compound & symmetry & case & functional & remark & result \\
\hline
a-InGaZnO (In:Ga:Zn = 1:1:2) & - & Zn atom (neighbours O at 1.93, 1.94, 1.96 and 2.11 Å; nearest metal Ga at 2.89 Å), sample 4, generated by quenching, no defect introduced & HSE06 ΔSCF on r²SCAN geometries & not checked against measurements; a learned potential made the glass & Zn 2p core-level binding energy shift relative to the Zn average in the defect-free film -0.38 eV \\
wurtzite GaN with Sc on 41.7% of the cation sites, with the dopants confined to every second basal plane & - & stress-free, Ga28Sc20N48 cell, single domain & r²SCAN+rVV10 & not checked against measurements & elastic stiffness C11 277 GPa; elastic stiffness C12 128 GPa; elastic stiffness C13 122 GPa; elastic stiffness C33 232 GPa; elastic stiffness C44 61 GPa \\
the reaction CH2CHCH* → CHCHCH* + H* on Al-terminated RuAl(100) & - & - & harmonic transition-state theory on optB88-vdW//rev-vdW-DF2 & the same calculation in rev-vdW-DF2 missed its lab check on barriers & log10(k1/s⁻¹), forward step, T = 200 °C 0.5; log10(k1/s⁻¹), forward step, T = 300 °C 2.7; log10(k1/s⁻¹), forward step, T = 400 °C 4.3; base-10 logarithm of the per-site reverse rate constant in s⁻¹ at 300 °C and unit coverages 1.8 \\
InGaZnO4 in the amorphous phase & - & O atom (bonded to 2 In and 2 Zn; 2.90 Å from the defect) at an O vacancy holding one H (charge +1; as H on metal; the missing O was bonded to 2 In, 1 Ga and 1 Zn; nearest metals Ga at 2.0 Å, In at 2.3 Å, Zn at 2.3 Å, In at 2.4 Å and Zn at 3.3 Å) & r2SCAN & not checked against measurements; a learned potential made the glass; without the cell's charged background, about 0.2 eV higher per unit of positive charge; with the core hole its sign may differ & O 1s XPS binding energy shift (initial-state approximation) referenced to the mean of all O sites in the defect-free film 0.67 eV; change in the atom's initial-state O 1s binding energy on introducing the defect 0.47 eV \\
gaseous CrCl2 & - & name: chromium dichloride & CCSD(T)//ωB97X-D3(BJ) & not checked against measurements; spin-contaminated & IP_vert 10.17 eV \\
single adatom of Mo on Cu(100) with one quarter of its top-layer sites taken by Pb & - & - & PBEsol & not checked against measurements; the adatom is metastable, as it's lower once it enters or rearranges the surface; it may sink or react before it hops; functionals disagree on its spin; the added element's arrangement is assumed & adatom migration barrier for hopping in the most favourable direction 0.541 eV \\
clean α-Al2O3(0001) & - & surface Al atom (bonded to 3 O, and to Cl of the adsorbate; 0.7 Å above the adsorbate-free surface's top heavy atom; one of 2 alike) beside reacted BCl3 (split into BCl2 (on Al and O) and Cl (on Al)), surface concentration Γ = 0.73 nm⁻² & r²SCAN ΔSCF on r²SCAN+rVV10 geometries & its lab check passed, but had no case like this; its calibration, in a metal, may not carry over; other products may be lower & Al 2p3/2 BE (vs. E_vac of the adsorbate-free surface, one-point calibration to experiment) 78.66 eV \\
gaseous tris(dimethylamido)aluminium (Al(NMe2)3) & - & Al atom (bonded to 3 N), isolated molecule & HSE06 ΔSCF on r²SCAN+rVV10 geometries & its lab check passed, but lacked some of these elements & Al 2p3/2 chemical shift referenced to the aluminum atom bonded to 3 Cl in the free AlCl3 molecule -3.95 eV \\
hexagonal Ru & P6_3/mmc, No. 194 & stretched equally in all directions within (10-10), thickness unconstrained & RPBE & past the first instability in r2SCAN & in-plane Cauchy stress (σ1 + σ2)/2 under 6% biaxial strain 27.8 GPa; in-plane Cauchy stress (σ1 + σ2)/2 under 8% biaxial strain 33.1 GPa; in-plane Cauchy stress (σ1 + σ2)/2 under 10% biaxial strain 36.9 GPa; in-plane Cauchy stress (σ1 + σ2)/2 under 12% biaxial strain 39.0 GPa; in-plane Cauchy stress (σ1 + σ2)/2 under 13.2% biaxial strain 39.5 GPa; in-plane Cauchy stress (σ1 + σ2)/2 under 14% biaxial strain 39.3 GPa \\
fragmentation of gaseous TiCl(OH)3 into TiCl(OH)2 and OH⁻ upon electron capture & - & - & PBE0-D3(BJ)//ωB97X-D3(BJ) & not checked against measurements & thermochemical reaction threshold ΔE(0 K) 2.75 eV \\
(Zn, Sn)-codoped w-GaN with Zn on 16.7% and Sn on 16.7% of cation sites & - & cell and ions relaxed to zero stress, single Ga32Zn8Sn8N48 SQS cell & r2SCAN & the same calculation in r2SCAN+rVV10 missed its lab check & ε∞ (E ⊥ c) 6.22; ε∞ (E ∥ c) 6.43 \\
A-La2O3 & - & Ru(i) center & DD-RSH-CAM & a lower state may be missing; this method missed its lab check on levels & ZPL position for electron capture by a center of charge +3 3.95 eV; structural relaxation energy after a defect of charge +3 captures an electron 0.94 eV; ⟨ħω⟩ (e⁻ capture, initial q = +3) 56 meV; lower bound to the Huang-Rhys S factor for electron capture at a centre in charge state +3 16.8; classical nonradiative multiphonon (NMP) barrier for electron capture in charge state +3 2.41 eV; PL peak position for radiative electron capture by the +3 charge state 3.01 eV \\
amorphous SiO2 surface bearing 4.1 Si-CH3 groups per square nanometer & - & etch step (*O)3Si(CH3) + HF(g) + NH3(g) → (*O)2SiF(CH3) + *OH + NH3(g) (HF breaking the Si-O back bond, with NH3 as the proton's relay), four-coordinate Si site, Si-O = 1.61/1.64/1.66 Å and Si-C = 1.84 Å in the initial state, 1.66 Å bond dissociates, 1.45 nm² periodic cell & HSE06-D3(BJ)//r²SCAN+rVV10 & not checked against measurements; a better way to the gas may need less; may include the release of crowding strain; one patch of a glass that a learned potential made; one site of one small amorphous model & desorption energy of the gas-phase product 0.77 eV \\
gas-phase ion-pair formation e⁻ + Y(OMe) → Y⁺ + OCH3⁻ + e⁻ & - & - & B2GP-PLYP-D3(BJ)//ωB97X-D3(BJ) & not checked against measurements; a ground state's spin is unsure & thermochemical reaction threshold ΔE(0 K) 9.89 eV \\
clean m-HfO2(-111) & - & reaction Hf(tfac)3* + Htfac(g) → Hf(tfac)4* + H* (on O) (tfac = trifluoroacetylacetonate) at a top Hf atom (originally bonded to 6 O), 1.31 nm² supercell & r²SCAN+rVV10 & not checked against measurements; a state may be metastable; crowded by its periodic images & energy of reaction for ligand uptake -1.77 eV \\
rutile-phase TiO2 & - & (100) film at +3% biaxial strain, space group Pnn2, the ideal rutile cell's axes & PBEsol & not checked against measurements & unit cell parameter a 4.454 angstrom; lattice constant b 4.731 angstrom; unit cell parameter c 3.027 angstrom; volume per f.u. 31.89 Å³ \\
[Zn(C6H4NO2)(H2O)4]⁺ dissolved in water & - & octahedral, singlet, ligand bound by 1 carboxyl O and 1 ring N; ligand, in any protonation state: picolinate & B3LYP-D4/C-PCM with no outer waters & - & bond distance d(O–H) for the H with the most positive atomic charge 0.971 angstrom; ZPE 499.2 kJ mol⁻¹; number of atoms coordinated to Zn 6 \\
NH2/NH-terminated β-Si3N4(0001) with 6.0 NH2 nm⁻² and 6.0 NH nm⁻² & - & N atom (in C4H14N3Zr; bonded to 2 H and Zr; accepting an H bond from N) of the adsorbed product of the step N-Zr(NMe2)3* + NH3 → N-Zr(NH2)(NMe2)2* + HNMe2 (earlier: Zr(NMe2)4 binds at N-H and loses NMe2 as HNMe2), surface concentration Γ = 0.67 nm⁻² & HSE06 ΔSCF on r²SCAN+rVV10 geometries & its lab check passed, but had no case like this; the product may have lower forms & N 1s BE (vs. E_vac of the adsorbate-free surface, one-point calibration to experiment) 401.06 eV; N 1s chemical shift referenced to the substrate's own N 1s line 0.62 eV \\
cubic Si & Fd-3m, No. 227 & Ni interstitial at the 30° Shockley partial dislocation, Burgers vector 1/6⟨112⟩, line along ⟨110⟩, glide plane (111), core structure: glide set, with its core atoms paired along the line, one defect per 15.4 Å of line & r2SCAN & this method missed its lab check & binding energy to the dislocation in charge state 0 (positive = attractive) 0.64 eV \\
[Co(C2H8N2)(OH)(H2O)2]⁺ dissolved in water & - & trigonal bipyramidal, quartet, ligand bound by 2 amine N; ligand, in any protonation state: ethylenediamine & ωB97M-V/SMD//B3LYP-D4 with no outer waters & - & highest occupied molecular orbital (HOMO) energy -9.246 eV; LUMO energy (may be a diffuse state) 0.668 eV; ΔG_solv (implicit solvent) -315.0 kJ mol⁻¹; dipole moment μ about the centre of mass 7.53 D \\
gaseous RuOBr3⁺ & - & triplet, cation of: tribromooxoruthenium & ωB97X-D3(BJ) & - & Hirshfeld charge q(Ru) 0.69 e; Hirshfeld charge q(O) -0.11 e; Hirshfeld partial charge on each bromine atom 0.14 e; Hirshfeld spin density on Ru 1.00; Hirshfeld spin density on O 0.31; Hirshfeld spin population ρ_spin of each Br 0.23 \\
cubic hafnium boride (HfB12) & Fm-3m, No. 225 & - & RPBE//rev-vdW-DF2 & not checked against measurements & free energy of formation at 200 °C from harmonic phonons -0.196 eV per atom; free energy of formation at 300 °C from harmonic phonons -0.199 eV per atom; free energy of formation at 400 °C from harmonic phonons -0.201 eV per atom \\
gaseous CaMe & - & name: methylcalcium & CCSD(T)//ωB97X-D3(BJ) & not checked against measurements & IP_vert 5.52 eV; adiabatic ionization energy 5.51 eV; vertical electron affinity (VEA) 0.95 eV; adiabatic EA 0.99 eV; anion VDE 0.98 eV \\
a-InGaO (In:Ga = 3:1) & - & In atom (bonded to 5 O and 1 H; to 6 O without the defect; 1.99 Å from the defect) at an O vacancy holding one H (charge +1; as H on metal; the missing O was bonded to 2 In and 2 Ga; nearest metals Ga at 2.0 Å, In at 2.1 Å, Ga at 2.3 Å, In at 2.7 Å and Ga at 3.3 Å) & r2SCAN & not checked against measurements; a learned potential made the glass; without the cell's charged background, about 0.2 eV higher per unit of positive charge; with the core hole its sign may differ & In 1s XPS binding energy shift (initial-state approximation) referenced to the mean of all In sites in the defect-free film 0.23 eV; change in the atom's initial-state In 1s binding energy on introducing the defect 0.38 eV \\
bare Mo(110) & - & reaction triazole → C2H2N3* + H* (by C-H scission; triazole = 1,2,4-triazole), 1.12 nm² cell, gas at 10 Pa & transition-state theory on r²SCAN+rVV10 & this method missed its lab check on sticking probabilities; with estimated vibrations & log10(A / s⁻¹) for the reaction from the adsorbed state at 250 °C 13.3; log10 of the rate constant from the adsorbed state in s⁻¹ at 250 °C 5.6 \\
Al0.75Sc0.25N (wurtzite), La content 8.33% of cation sites & - & (0001)-oriented film at +3% epitaxial strain, biaxial, one Al32Sc12La4N48 special quasirandom structure, uniform switching through the hexagonal layered (h-BN-type) phase & HSE06 on r²SCAN+rVV10 geometries & - & calculated band-gap energy (at the transition state) 2.54 eV \\
a-InZnO (In:Zn = 2:1) & - & In atom (bonded to 6 O; 2.74 Å from the defect) at an O vacancy holding two H (charge +2; as one H on metal and a hydroxyl; the missing O was bonded to 2 In and 2 Zn; nearest metals In at 2.0 Å, Zn at 2.1 Å, In at 2.7 Å, Zn at 3.3 Å and Zn at 3.4 Å) & LAK on r²SCAN geometries & such values missed their lab check, which had only other elements; a learned potential made the glass; the sign means little, as η is near 1 & C_Q (e²qQ/h) of ¹¹⁵In -167 MHz \\
tetragonal P42/nmc Hf0.5Zr0.5O2 co-doped with Gd on 6.25% of cation sites and F on 3.12% of anion sites & - & cell and ions relaxed to zero stress, single Hf15Zr15Gd2O62F2 SQS cell & r²SCAN+rVV10 & - & ECN(O) 3.3; d_mean(O), bond length 2.151 angstrom; ECN(F) 2.6; d_mean(F), bond length 2.192 angstrom \\
CH2C(O)CHCHCHC(a) → CH2C(O)CCHCHC(a) + H(a) on the Rh(211) facet & - & - & RPBE//rev-vdW-DF2 & not checked against measurements & ΔE_rxn (species adsorbed separately) -0.03 eV \\
a-InGaZnO (In:Ga:Zn = 5:1:3) & - & O atom (bonded to 1 In, 1 Ga and 2 Zn; 2.86 Å from the defect) at an O vacancy (charge 0; the missing O was bonded to 2 In, 1 Ga and 1 Zn; nearest metals Ga at 1.8 Å, In at 2.1 Å, In at 2.1 Å, Zn at 2.5 Å and Ga at 3.5 Å) & r2SCAN & not checked against measurements; a learned potential made the glass; with the core hole its sign may differ & O 1s XPS binding energy shift (initial-state approximation) referenced to the mean of all O sites in the defect-free film 0.39 eV; change in the atom's initial-state O 1s binding energy on introducing the defect -0.05 eV \\
gaseous SnCl3(NH2) & - & name: amidotrichlorotin & PBE0-D3(BJ)//ωB97X-D3(BJ) & not checked against measurements & IP_vert 10.51 eV; adiabatic ionization energy 9.59 eV; vertical electron affinity (VEA) 0.75 eV; adiabatic EA 2.05 eV; anion VDE 3.51 eV \\
baddeleyite-type HfO2 & - & C(i) center, charge +1, spin 1/2, about C1 symmetry, nucleus: Hf with 7 O at 2.07 to 2.22 Å and 1 C at 2.39 Å, 2.39 Å from the atom with the most spin & PBEsol on HSE06 geometries & the isotropic part lacks core polarization & ¹⁷⁷Hf isotropic hyperfine parameter a_iso -15.1 MHz; dipolar ¹⁷⁷Hf hyperfine coupling constant T (A∥ = a_iso + 2T) 4.21 MHz \\